Calculated properties

When monoclinic Nb3Mo2CrC2N4 (space group Cm, #8) is calculated with PET-OMat-S (machine-learned potential), the transverse speed of sound in a polycrystal is 4.540 km/s and the elastic Debye temperature is 682.6 K. When a neutral vanadium-site vacancy (v(V)) in rhombohedral Hf2V3Rh (space group R-3m, #166) (24-atom cell, from the pure elements) is calculated with r²SCAN+SOC (remark: doubtful: it includes the strain energy of another functional's geometry), the formation energy is 3.0 eV. We ran GGA-PBEsol on the (110) surface of CdSn3Se4 (space group P4/mmm) (14.7 Å film) and found that its density of states within about 0.2 eV of the Fermi level is 0.073 states/eV per atom. We ran HSE on a neutral Mg interstitial (Mg(i)) in tetragonal MgSc2RuC (space group P4/mmm, #123) (30-atom cell) and found that its density of states within about 0.4 eV of the Fermi level is 0.301 states/eV per atom. When monoclinic Pb3Se2Te(110) (space group P2/m, #10) (7.6 Å film) is calculated with HSEsol, the calculated smallest direct gap is 1.303 eV. When a neutral H interstitial (H(i)) in tetragonal CaMgIn (space group I4/mmm, #139) (30-atom cell, from the pure elements) is calculated with r²SCAN, the formation energy is -0.2 eV. When trigonal FeCo3Ni8(10-10) (space group P-31m, #162) (7.4 Å film) is calculated with MEAM (force field), the surface energy is 2.0 J/m². We ran vdW-DF-C09 on cubic LiScIrSb(110) (space group F-43m, #216) (6.8 Å film) (remark: doubtful: it includes the strain energy of another functional's geometry) and found that its surface energy is 1.5 J/m².